Compound  Symmetry  Theory  Remark  Formation energy per atom [eV/atom]
Fe₅Co₄Ni  P4/m, tetragonal  SevenNet-0 (machine-learned potential)  doubtful: it relaxed to a cell whose proportions differ from the given one's by over 8%  -0.1